{"formula": "an intermediate of the gas-phase ligand exchange Rh(acac)(cod) + AlI3 → Rh(cod)I + Al(acac)I2", "case": "singlet, with both the old and the new bonds; acac: acetylacetonate, cod: 1,5-cyclooctadiene", "xc": "ωB97M-V//ωB97X-D3(BJ)", "remark": "not checked against measurements", "enthalpy at 298 K with respect to the infinitely separated reactants [kJ/mol]": -153.1}
{"formula": "initial complex formed between WCl5 and CH3CH2OH in the gas phase before protolytic cleavage to W(CH3CH2O)Cl4 and HCl", "case": "doublet spin state", "xc": "ωB97M-V//ωB97X-D3(BJ)", "remark": "not checked against measurements; strong spin-orbit coupling is left out", "enthalpy at 298 K with respect to the infinitely separated reactants [kJ/mol]": -87.7}
{"formula": "pre-reaction complex of the gas-phase ligand exchange RuF5 + TiCl4 → RuClF4 + TiCl3F", "case": "on the quartet potential energy surface", "xc": "PBE0-D3(BJ)//ωB97X-D3(BJ)", "remark": "not checked against measurements", "enthalpy at 298 K with respect to the infinitely separated reactants [kJ/mol]": -8.8}
{"formula": "pre-reaction complex of the gas-phase ligand exchange Hf(CH3)3Cl + Al(CH3)3 → Hf(CH3)4 + Al(CH3)2Cl", "case": "spin-zero state", "xc": "PW6B95-D3(BJ)//ωB97X-D3(BJ)", "remark": "not checked against measurements", "enthalpy at 298 K with respect to the infinitely separated reactants [kJ/mol]": -77.6}
{"formula": "post-reaction complex for the gas-phase ligand metathesis WOF4 + In(CH3)3 → WO(CH3)F3 + In(CH3)2F", "case": "spin-zero state", "xc": "PW6B95-D3(BJ)//ωB97X-D3(BJ) (ωB97X-V for some structures)", "remark": "not checked against measurements", "enthalpy at 298 K with respect to the infinitely separated reactants [kJ/mol]": -122.7}
{"formula": "the product complex of the gas-phase ligand exchange WBr5 + AlH(CH3)2 → WHBr4 + Al(CH3)2Br", "case": "doublet", "xc": "ωB97M-V//ωB97X-D3(BJ)", "remark": "not checked against measurements; strong spin-orbit coupling is left out", "enthalpy at 298 K with respect to the infinitely separated reactants [kJ/mol]": -188.7}
{"formula": "reactant complex of the gas-phase ligand exchange Co(tmeda)Cl2 + SiH2I2 → Co(tmeda)ClI + SiH2ClI", "case": "quartet; tmeda: tetramethylethylenediamine", "xc": "r2SCAN-D4//ωB97X-D3(BJ)", "remark": "not checked against measurements", "enthalpy at 298 K with respect to the infinitely separated reactants [kJ/mol]": -19.0}
{"formula": "an intermediate of the gas-phase ligand exchange Rh(hfac)(CO)2 + AlCl3 → RhCl(CO)2 + Al(hfac)Cl2", "case": "singlet, with both the old and the new bonds; hfac: hexafluoroacetylacetonate", "xc": "PW6B95-D3(BJ)//ωB97X-D3(BJ)", "remark": "not checked against measurements", "enthalpy at 298 K with respect to the infinitely separated reactants [kJ/mol]": -111.2}
{"formula": "initial complex formed between Nb(CH3O)5 and HCOOH in the gas phase before protolytic cleavage to Nb(CH3O)4(HCOO) and CH3OH", "case": "spin-zero state", "xc": "r2SCAN-D4//ωB97X-D3(BJ)", "remark": "not checked against measurements", "enthalpy at 298 K with respect to the infinitely separated reactants [kJ/mol]": -39.8}
{"formula": "pre-reaction complex of the gas-phase ligand exchange WH3F3 + AlH3 → WH4F2 + AlH2F", "case": "spin-zero state", "xc": "PBE0-D3(BJ)//ωB97X-D3(BJ)", "remark": "not checked against measurements", "enthalpy at 298 K with respect to the infinitely separated reactants [kJ/mol]": -107.2}
{"formula": "the product complex of the gas-phase protolysis Ru(Me-amd)2(CO)2 + HI → Ru(Me-amd)I(CO)2 + HMe-amd", "case": "singlet; HMe-amd: N,N'-dimethylacetamidine, Me-amd: N,N'-dimethylacetamidinate", "xc": "PBE0-D3(BJ)//ωB97X-D3(BJ)", "remark": "not checked against measurements", "enthalpy at 298 K with respect to the infinitely separated reactants [kJ/mol]": -156.9}
{"formula": "reactant complex of the gas-phase ligand exchange Cu(hfac)(cod) + AlH3 → CuH(cod) + AlH2(hfac)", "case": "singlet; cod: 1,5-cyclooctadiene, hfac: hexafluoroacetylacetonate", "xc": "PBE0-D3(BJ)//ωB97X-D3(BJ)", "remark": "not checked against measurements", "enthalpy at 298 K with respect to the infinitely separated reactants [kJ/mol]": -67.8}
{"formula": "pre-reaction complex for the gas-phase abstraction reaction HfF4 + GeH3 → HfF3 + GeH3F", "case": "doublet spin state", "xc": "PW6B95-D3(BJ)//ωB97X-D3(BJ)", "remark": "not checked against measurements; strong spin-orbit coupling is left out", "enthalpy at 298 K with respect to the infinitely separated reactants [kJ/mol]": -15.9}
{"formula": "post-reaction complex of the abstraction MoOCl3 + SiCl3 → MoOCl2 + SiCl4 in the gas phase", "case": "S = 1", "xc": "PW6B95-D3(BJ)//ωB97X-D3(BJ)", "remark": "not checked against measurements", "enthalpy at 298 K with respect to the infinitely separated reactants [kJ/mol]": -138.7}
{"formula": "pre-reaction adduct of WO2Cl2 and (CH3)3CNH2 on the gas-phase protolysis path yielding WO2((CH3)3CNH)Cl + HCl", "case": "spin-zero state", "xc": "ωB97M-V//ωB97X-D3(BJ)", "remark": "not checked against measurements", "enthalpy at 298 K with respect to the infinitely separated reactants [kJ/mol]": -97.5}
{"formula": "product complex of the gas-phase ligand exchange Ir(Me-amd)(CO)2 + AlH3 → IrH(CO)2 + AlH2(Me-amd)", "case": "singlet; Me-amd: N,N'-dimethylacetamidinate", "xc": "ωB97M-V//ωB97X-D3(BJ)", "remark": "not checked against measurements", "enthalpy at 298 K with respect to the infinitely separated reactants [kJ/mol]": -214.4}
{"formula": "an intermediate of the gas-phase reaction Zr(N(CH3)2)4 + Si(NH2)4 → Zr(N(CH3)2)3(NH2) + Si(NH2)3(N(CH3)2)", "case": "singlet, with both the old and the new bonds; second reactant: a molecular model of an amino group; surface modeled: silicon nitride", "xc": "PW6B95-D3(BJ)//ωB97X-D3(BJ)", "remark": "not checked against measurements", "enthalpy at 298 K with respect to the infinitely separated reactants [kJ/mol]": -77.8}
{"formula": "initial complex formed between NbF4I and HI in the gas phase before protolytic cleavage to NbF3I2 and HF", "case": "spin-zero state", "xc": "PW6B95-D3(BJ)//ωB97X-D3(BJ)", "remark": "not checked against measurements", "enthalpy at 298 K with respect to the infinitely separated reactants [kJ/mol]": -19.2}
{"formula": "the reactant complex of the gas-phase ligand exchange WH2Cl3 + BH3 → WH3Cl2 + BH2Cl", "case": "doublet", "xc": "PW6B95-D3(BJ)//ωB97X-D3(BJ)", "remark": "not checked against measurements; a structure keeps a stray imaginary mode; strong spin-orbit coupling is left out", "enthalpy at 298 K with respect to the infinitely separated reactants [kJ/mol]": -124.5}
{"formula": "pre-reaction complex of the gas-phase oxidative addition Ru(CH2CHCH2)2 + NH3 → RuH(CH2CHCH2)2(NH2)", "case": "spin-zero state", "xc": "PBE0-D3(BJ)//ωB97X-D3(BJ)", "remark": "not checked against measurements", "enthalpy at 298 K with respect to the infinitely separated reactants [kJ/mol]": -93.0}
{"formula": "reactant complex of the gas-phase reaction Mo(N(CH3)2)4 + cyclo[OSiH2OSiH2] → Mo(OSiH2OSiH2N(CH3)2)(N(CH3)2)3", "case": "singlet; second reactant: a molecular model of a siloxane ring of two Si; surface modeled: silica", "xc": "r2SCAN-D4//ωB97X-D3(BJ) (ωB97X-V for some structures)", "remark": "not checked against measurements", "enthalpy at 298 K with respect to the infinitely separated reactants [kJ/mol]": -82.4}
{"formula": "product complex of the gas-phase abstraction Al(CH3CH(CH3)O)(CH3)2 + CF3 → Al(CH3CH(CH2)O)(CH3)2 + CHF3", "case": "doublet spin state", "xc": "PW6B95-D3(BJ)//ωB97X-D3(BJ)", "remark": "not checked against measurements", "enthalpy at 298 K with respect to the infinitely separated reactants [kJ/mol]": -32.4}
{"formula": "an intermediate of the gas-phase ligand exchange Rh(acac)(cod) + AlCl3 → Rh(cod)Cl + Al(acac)Cl2", "case": "singlet, with both the old and the new bonds; acac: acetylacetonate, cod: 1,5-cyclooctadiene", "xc": "r2SCAN-D4//ωB97X-D3(BJ)", "remark": "not checked against measurements", "enthalpy at 298 K with respect to the infinitely separated reactants [kJ/mol]": -148.5}
{"formula": "intermediate complex in the ligand exchange Rh(CH2CHCH2)3 + TiCl4 → Rh(CH2CHCH2)2Cl + Ti(CH2CHCH2)Cl3 in the gas phase", "case": "on the singlet surface, new bonds made with the old ones still present", "xc": "r2SCAN-D4//ωB97X-D3(BJ)", "remark": "not checked against measurements", "enthalpy at 298 K with respect to the infinitely separated reactants [kJ/mol]": 13.2}
{"formula": "post-reaction complex for the gas-phase ligand metathesis MoO2F2 + TiCl4 → MoO2ClF + TiCl3F", "case": "spin-zero state", "xc": "PBE0-D3(BJ)//ωB97X-D3(BJ)", "remark": "not checked against measurements", "enthalpy at 298 K with respect to the infinitely separated reactants [kJ/mol]": -30.9}
{"formula": "intermediate of the gas-phase reaction Hf(CH3O)(MeCp)2(CH3) + HOSiH2OSiH2OH → Hf(OSiH2OSiH2OH)(CH3O)(MeCp)2 + CH4", "case": "singlet, whose only reacting bonds are the old H-O and the new H-C, off the path; path: direct proton transfer from the second OH; second reactant: a molecular model of a pair of neighbouring silanols; surface modeled: silica", "xc": "PW6B95-D3(BJ)//ωB97X-D3(BJ)", "remark": "not checked against measurements", "enthalpy at 298 K with respect to the infinitely separated reactants [kJ/mol]": -225.4}
{"formula": "the product complex of the gas-phase abstraction RuCl2(CO)3 + CH3 → RuCl(CO)3 + CH3Cl", "case": "doublet", "xc": "ωB97M-V//ωB97X-D3(BJ)", "remark": "not checked against measurements", "enthalpy at 298 K with respect to the infinitely separated reactants [kJ/mol]": -113.9}
{"formula": "product complex of the gas-phase silylation Cu(hfac)(cod) + SiH4 → Cu(SiH3)(cod) + Hhfac", "case": "singlet; Hhfac: hexafluoroacetylacetone (enol), cod: 1,5-cyclooctadiene, hfac: hexafluoroacetylacetonate", "xc": "ωB97M-V//ωB97X-D3(BJ)", "remark": "not checked against measurements", "enthalpy at 298 K with respect to the infinitely separated reactants [kJ/mol]": 98.0}
{"formula": "the product complex of the gas-phase ligand exchange ScCp2Cl + GeH4 → ScHCp2 + GeH3Cl", "case": "singlet", "xc": "PW6B95-D3(BJ)//ωB97X-D3(BJ)", "remark": "not checked against measurements", "enthalpy at 298 K with respect to the infinitely separated reactants [kJ/mol]": 83.8}
{"formula": "initial complex formed between Ti(NH2)3I and NH3 in the gas phase before protolytic cleavage to Ti(NH2)4 and HI", "case": "spin-zero state", "xc": "PW6B95-D3(BJ)//ωB97X-D3(BJ)", "remark": "not checked against measurements", "enthalpy at 298 K with respect to the infinitely separated reactants [kJ/mol]": -41.7}
{"formula": "product complex of the gas-phase abstraction Sc(N(CH3)2)3 + O → Sc(CH3NCH2)(N(CH3)2)2 + OH", "case": "S = 1", "xc": "PW6B95-D3(BJ)//ωB97X-D3(BJ)", "remark": "not checked against measurements", "enthalpy at 298 K with respect to the infinitely separated reactants [kJ/mol]": -395.0}
{"formula": "initial complex formed between RuCl2(CO)3 and HCOOH in the gas phase before protolytic cleavage to Ru(HCOO)Cl(CO)3 and HCl", "case": "spin-zero state", "xc": "ωB97M-V//ωB97X-D3(BJ)", "remark": "not checked against measurements", "enthalpy at 298 K with respect to the infinitely separated reactants [kJ/mol]": -143.1}